Simulation summary

When CSe2 (space group Pa-3, no. 205) is calculated with rev-vdW-DF2, the directionally averaged hole effective mass (harmonic mean) is 1.141 m_e, the polycrystalline shear modulus in the Voigt-Reuss-Hill approximation is 3.24 GPa, the polycrystalline Young's modulus (Hill) is 8.41 GPa, the stiffness matrix element C11 is 9.97 GPa and the stiffness matrix element C12 is 5.34 GPa.
When TiAlO3 (space group R3m, no. 160) is calculated with r2SCAN (remark: doubtful), the directionally averaged hole effective mass (harmonic mean) is 5.265 m_e.
When BaAgAsO4 (space group P-42c, no. 112) is calculated with r2SCAN, the directionally averaged hole effective mass (harmonic mean) is 2.154 m_e and the median photon energy of the optical transitions is 9.516 eV.
When SnTiCl6 (space group Fm-3m, no. 225) is calculated with r2SCAN, the directionally averaged hole effective mass (harmonic mean) is 0.333 m_e and the median photon energy of the optical transitions is 3.617 eV.